* polar o-Hf0.5Zr0.5O2 with 12.5% of the cations replaced by La and 3.12% of the O sites left vacant as compensation, (111) film at 0% biaxial strain, one quasi-random Hf14Zr14La4O62 cell: LDA (remark: not checked against measurements; the polar phase is strongly distorted) a-axis lattice parameter 5.212 Å, b-axis lattice parameter 5.083 Å, unit-cell edge c 5.125 Å
* wurtzite-type Ga0.75Sc0.25N with boron substituted on 2.08% of the cation sites, stress-free, one quasi-random Ga35Sc12BN48 cell: r2SCAN (remark: not checked against measurements) a-axis lattice parameter 3.262 Å, unit-cell edge c 5.178 Å
* polar orthorhombic (Pca21) ZrO2 with Sm on 12.5% of the cation sites and compensating vacancies on 3.12% of the O sites, stress-free, one quasi-random Zr28Sm4O62 cell: HSE06 (remark: not checked against measurements; a more distorted form of the stress-free polar phase is lower) a-axis lattice parameter 5.301 Å, b-axis lattice parameter 5.114 Å, unit-cell edge c 5.174 Å
* Si-doped wurtzite Al0.75Sc0.25N with Si on 6.25% of cation sites and charge-compensating vacancies on 2.08% of cation sites, (0001) film at -1% biaxial strain, one quasi-random Al32Sc12Si3N48 cell: r2SCAN+rVV10 (remark: not checked against measurements) a-axis lattice parameter 3.180 Å, unit-cell edge c 5.040 Å